HfNiRhIr (space group Pmmm, #47) by DFT-r2SCAN -> magnitude of C_Q(Ni) 3.14 MHz, highest Ni NQR frequency 1.69 MHz, electric field gradient V_zz at Rh -5.32 ×10²¹ V/m², (V_xx − V_yy)/V_zz at the Rh site 0.81
Nb6Mo5Fe (space group Immm, #71) by DFT-r2SCAN -> Nb 4d contribution to N(E_F) in states per eV per Nb atom 0.38, Mo 4d contribution to N(E_F) in states per eV per Mo atom 0.53, Fe 3d contribution to N(E_F) in states per eV per Fe atom 0.88